Calculated properties

model native oxide of Mo: a-MoO3, 4.1 OH nm⁻², reaction O-H* + HfI4 → O-HfI3* + HI, surface cell area 1.46 nm², p = 10 Pa by transition-state theory on rev-vdW-DF2//r2SCAN+rVV10 (remark: not checked against measurements; a structure isn't fully relaxed; one patch of a glass that a learned potential made) → Arrhenius activation energy for desorption of the gaseous product at 250 °C 0.34 eV, 250 °C desorption rate constant of the gaseous product, as log10(k/s⁻¹) 11.9
methylated amorphous SiO2 with 2.8 × 10¹⁴ Si-CH3/cm² and 1.4 × 10¹⁴ OH/cm² (SiOCH model), reaction O-H* + Ru(EtCp)2 → O-Ru(EtCp)* + EtCpH (Ru(EtCp)2 = bis(ethylcyclopentadienyl)ruthenium) at a full inhibitor layer of benzoic acid (bound by PhCOOH + OH* → C7H5O2* + H2O; 0.7 per nm²), surface cell area 1.45 nm², p = 10 Pa by transition-state theory on HSE06-D3(BJ)//r2SCAN+rVV10 (remark: not checked against measurements; one patch of a glass that a learned potential made; the separated products may be too high; the slab may have a lower form; with estimated vibrations) → Arrhenius activation energy for desorption of the gaseous product at 250 °C 1.13 eV, 250 °C desorption rate constant of the gaseous product, as log10(k/s⁻¹) 8.3
a-Si2N2O surface with 1.7 NH2 nm⁻², 3.4 OH nm⁻² and 3.4 NH nm⁻², reaction O-H* + MoOCl4 → O-MoOCl3* + HCl, surface cell area 1.18 nm², p = 10 Pa by transition-state theory on HSE06-D3(BJ)//r2SCAN+rVV10 (remark: not checked against measurements; its edge-sharing tetrahedra may be unusually reactive; one patch of a glass that a learned potential made; the adsorbed by-product has given its proton to another atom; the slab has a lower form) → Arrhenius activation energy for desorption of the gaseous product at 250 °C 0.54 eV, 250 °C desorption rate constant of the gaseous product, as log10(k/s⁻¹) 11.5
amorphous WO3 with 4.1 OH per nm² (a model of tungsten's native oxide), reaction O-H* + Mo(NtBu)2(NMe2)2 → O-Mo(NtBu)2(NMe2)* + HNMe2 (Mo(NtBu)2(NMe2)2 = bis(tert-butylimido)bis(dimethylamido)molybdenum), 1.46 nm² cell, gas at 10 Pa by transition-state theory on optB88-vdW//r2SCAN+rVV10 (remark: not checked against measurements; a structure isn't fully relaxed; an upper limit; one patch of a glass that a learned potential made; other bonds change too; the product isn't quite the equation's) → Arrhenius activation energy for desorption of the gaseous product at 250 °C 1.25 eV, 250 °C desorption rate constant of the gaseous product, as log10(k/s⁻¹) 7.8
hydroxylated m-ZrO2(-111) surface (4.5 bridging OH/nm²), reaction [C4H11O3P]* + Ru(tmm)(CO)3 → [C4H11O3P]Ru(tmm)(CO)2* + CO (Ru(tmm)(CO)3 = tricarbonyl(trimethylenemethane)ruthenium) at a full inhibitor layer of butylphosphonic acid (bound by BuPO3H2 + OH* → PC4H10O3* + H2O; 4.5 per nm²), less one molecule per cell,, surface cell area 1.33 nm², p = 10 Pa by transition-state theory on r2SCAN+rVV10 (remark: not checked against measurements; the reference layer relaxed to a lower form; with estimated vibrations) → Arrhenius activation energy for desorption of the gaseous product at 250 °C 0.25 eV, log10 of the prefactor of desorption of the gaseous product in s⁻¹ at 250 °C 12.1, 250 °C desorption rate constant of the gaseous product, as log10(k/s⁻¹) 9.7
non-crystalline Al2O3 with 7.2 surface OH groups per square nanometer, reaction O-H* + SiH2Cl2 → O-SiH2Cl* + HCl, surface cell area 1.11 nm², p = 10 Pa by transition-state theory on r2SCAN+rVV10 (remark: not checked against measurements; one patch of a glass that a learned potential made; other bonds change too; the slab has a lower form) → Arrhenius activation energy for desorption of the gaseous product at 250 °C 0.39 eV, log10 of the prefactor of desorption of the gaseous product in s⁻¹ at 250 °C 15.1, 250 °C desorption rate constant of the gaseous product, as log10(k/s⁻¹) 11.3
amorphous HfO2 with 6.7 OH per nm², reaction OH* + BuNH2 → C4H10N* + H2O (BuNH2 = butylamine), 1.19 nm² cell, gas at 10 Pa by transition-state theory on rev-vdW-DF2//r2SCAN+rVV10 (remark: not checked against measurements; one patch of a glass that a learned potential made) → Arrhenius activation energy for desorption of the gaseous product at 250 °C 0.76 eV, 250 °C desorption rate constant of the gaseous product, as log10(k/s⁻¹) 9.4
amorphous Si3N4 with 4.3 NH2 and 4.3 NH per nm², reaction [C2H3O2]* + Hf(MeCp)2Me2 → Me* + [C2H3O2]Hf(MeCp)2Me (Hf(MeCp)2Me2 = dimethylbis(methylcyclopentadienyl)hafnium) at a full inhibitor layer of acetic acid (bound by AcOH + NH2* → C2H3O2* + NH3; 4.3 per nm²), less one molecule per cell,, 1.16 nm² cell, gas at 10 Pa by transition-state theory on optB88-vdW//r2SCAN+rVV10 (remark: not checked against measurements; its edge-sharing tetrahedra may be unusually reactive; one patch of a glass that a learned potential made; the slab has a lower form; with estimated vibrations) → Arrhenius activation energy for desorption of the gaseous product at 250 °C 0.97 eV, 250 °C desorption rate constant of the gaseous product, as log10(k/s⁻¹) 9.9